Simulation summary

DFT-r2SCAN predicts that a $\mathrm{Au_{Ga}}$ center in beta-Ga$_2$O$_3$ in C2/m, #12 (neutral defect on the octahedrally coordinated Ga site) has an on-site IFC of Au (softest axis) of 15.9 eV/Å², an intermediate principal on-site spring constant k$_{mid}$ of gold of 36.4 eV/Å² and an on-site spring constant k$_{max}$ of gold in the direction of greatest stiffness of 38.2 eV/Å².